| formula | symmetry | case | theory | F–In distance for the 2 nearest In atoms among the neighbors of F and of its initial site [Å] | k_stretch(F–In) for the 2 nearest In neighbouring F or its starting site [eV/Å²] | distance r(F–In) to the 3rd–4th nearest In (counting atoms neighbouring F or its initial position) [Å] | radial force constant for the 3rd to 4th shortest F–In contacts (counting In atoms neighbouring F or its unrelaxed site) [eV/Å²] |
|---|---|---|---|---|---|---|---|
| zinc-blende InAs | F-43m | F on As's site, charge +2, F relaxed off the site | HSE06 hybrid DFT | 2.25 | 2.5 | 3.73 | -0.4 |